With MACE-MPA-0 (machine-learned potential), we obtain for TaMoN2 (No. 194) (+1.5% isotropic strain within the (10-10) plane) a mean atomic volume of 10.8 A^3/atom.